crystal & system & functional & remark & log10 of the reaction probability per collision from the gas (300 °C, if the layer doesn't block it) \\
\hline
the reaction N2H4* → NH2NH* + H* on Ir(111) precovered with 1.9 (EtCp) per nm² & 1.61 nm² cell & harmonic transition-state theory on RPBE//rev-vdW-DF2 & any barrier to entering the layer is left out & -8.1 \\